Simulation summary

IrSbTe(100) slab (Pca21), thickness t = 9.6 Å
functional: DFT (PBEsol)
E_vac − E_CBM: 4.7 eV